Rb2LaOsO6 (Fm-3m) by r²SCAN -> formation energy from the elements -2.06 eV per atom
AuBaSc (P4/nmm, No. 129), (100) surface, 14.5 Å slab by HSE06 -> density of states within about 0.2 eV of the Fermi energy 0.940 states/eV per atom
MgSe₄SiTl₂ (I4̄2m, No. 121), (100) surface, 11.9 Å slab by LAK -> ionization potential 6.03 eV
Ta2Mn7FeCd2 (Pm) by MACE-MPA-0 (machine-learned potential) -> average volume per atom 13.5 A^3/atom
MgMnPtRh (F4̄3m, No. 216), (110) surface, 4.3 Å slab by PBEsol -> average nearest-neighbour interatomic distance 2.579 Å, slab thickness between the outermost nuclei 2.901 Å, shortest interatomic distance 2.537 Å
AsSc₃Te₂ (C2/c, No. 15) by PBEsol -> average volume per atom 22.9 A^3/atom
Fe2P2O7 (C2/m), (010) surface, 12.0 Å film by HLE16 -> total magnetic moment per atom 0.73 μB per atom
Ag₂Au₃ (I4/mmm, No. 139) by HSE06 (remark: doubtful: it includes the strain energy of another functional's geometry) -> formation energy from the elements -0.05 eV per atom
IrPd3Ni4Si8 (Cm), neutral C interstitial, 32-atom cell, from the pure elements by vdW-DF-C09 (remark: doubtful: it includes the strain energy of another functional's geometry) -> E_f 2.60 eV
AlCoF₆ (R3̄, No. 148), Hg substitutional on Al, on 1 of 4 sublattice sites by r²SCAN (remark: doubtful: the run may have ended in a false, metastable or unconverged electronic or spin state) -> density of states within about 0.4 eV of the Fermi energy 0.277 states/eV per atom, electron spin polarization in an energy window around EF -58.22 %, largest local spin magnetic moment μ_spin 3.328 μ_B
SrCa2Au (P4mm), (110) surface, 10.6 Å film by HSE12s+SOC -> calculated energy band gap 0.00 eV
B27 SiTi, (110) surface, 9.5 Å slab by HSE06 -> calculated energy band gap 0.00 eV [experiment: bulk SiTi (Pnma): band gap = 0 eV (metallic, no gap)]
NiPd₅ (R32, No. 155), (101̄0) surface, 4.0 Å slab by HSE06 -> workfunction 4.43 eV
Hf2Pt2S3Se5, sheet by HSE06 (remark: doubtful) -> ionization potential 6.07 eV
Co₂Ge₂Lu (I4/mmm, No. 139), (100) surface, 7.7 Å slab by HISS -> workfunction 4.23 eV
BaFeH₈Mg₂ (P3̄m1, No. 164), (101̄0) surface, 11.7 Å slab by HSE06 -> surface formation energy 0.46 J m-2
D022 Ni₃W, (100) surface, 3.5 Å slab by HSE06 (remark: doubtful) -> workfunction 5.05 eV
BFeY (P4/nmm, No. 129), (100) surface, 12.3 Å slab by r²SCAN (remark: doubtful) -> workfunction 3.82 eV
Ir₅Mn (Cmmm, No. 65), (010) surface, 11.4 Å slab by PBEsol+DMFT -> highest long-lived on-site d-electron moment in the paramagnetic (PM) phase 1.866 μ_B, maximum instantaneous local moment of a d shell 2.650 μ_B
AlCoTi₂ (R3m, No. 160), (112̄0) surface, 5.7 Å slab by PBEsol -> calculated energy band gap 0.00 eV
TiPd3 (I4/mmm), neutral Pd vacancy (site 2 of 2), 32-atom cell, Pd-rich by rev-vdW-DF2 (remark: doubtful: it includes the strain energy of another functional's geometry) -> E_f 2.10 eV
Cu₂Gd (Fd3̄m, No. 227) by TM -> total magnetic moment per atom 2.51 μB per atom
Ni₂SnY₂, (010)-oriented slab, ~11 Å thick, outermost Ni replaced by Pt by PBEsol -> workfunction 4.09 eV
GeSbTa (P4/nmm, No. 129) by PBEsol -> density of states within about 0.2 eV of the Fermi energy 0.310 states/eV per atom, Hill-averaged shear modulus GH 89.19 GPa, Young's modulus (Voigt–Reuss–Hill average) 220.8 GPa, elastic stiffness coefficient c11 221.8 GPa, elastic stiffness coefficient c12 98.99 GPa, elastic stiffness coefficient c13 84.16 GPa
Rb2Mn3S4 (C2/m), neutral Mn vacancy (site 1 of 2), 36-atom cell, from the pure elements by SevenNet-l3i5 (machine-learned potential) (remark: not the ground state) -> E_f 0.66 eV
Cu₂Mg₃P₄Zn₂ (P3̄m1, No. 164), neutral Zn vacancy, 33-site supercell by r²SCAN -> average outward displacement of the defect's nearest neighbors -0.067 Å, largest displacement of a host atom 0.730 Å
Mg2In4Ga (P1), Zn substituting for In (site 8 of 8), 1 in 16 by HSE06 -> density of states within about 0.4 eV of the Fermi energy 0.366 states/eV per atom
MoReS₈W₂ (Imm2, No. 44), neutral Re-on-W antisite defect, 24-site supercell by r2SCAN+rVV10 -> average outward displacement of the defect's nearest neighbors -0.013 Å
Ge₅Si (P2₁/m, No. 11), (010) surface, slab thickness 6.0 Å, H-passivated by HISS -> electron affinity 2.81 eV
Al₂SSe₂ (I4₁md, No. 109), As substitutional on S, on 1 of 6 sublattice sites by r²SCAN -> total spin moment ms of the cell 1 μ_B, largest local spin magnetic moment μ_spin 0.429 μ_B
AsMnRu₂ (Fm3̄m, No. 225) by PBEsol -> compression modulus 244 GPa
Ga₂O₄Zn (I4₁/amd, No. 141), Cr substitutional on Zn, on 1 of 4 sublattice sites by r²SCAN (remark: doubtful: two programs disagree under PBEsol) -> largest local spin magnetic moment μ_spin 3.632 μ_B